Computed values

Compound & Symmetry & System & Method & Volume [Å³ per atom] \\
\hline
GaInLu2O6 & P-3m1 & - & DFT (LDA) & 12.9 \\
Ru2CTe & Pmn21 & +0.8% biaxial strain parallel to (001) & DFT-PBE & 15.7 \\